First-principles data

HSE06 hybrid DFT gives a V_{Ge}-S_{Ge} pair in Ge-I (M_tot = 0 μ_B at q = 0, M_tot = 1 μ_B at q = -1) (remark: the spin is unsure; depends on the cell's size) a mass-weighted lattice relaxation ΔQ between the 0 and -1 charge states of 2.82 amu^½ Å and a max. atomic displacement, 0/-1 of 0.13 Å.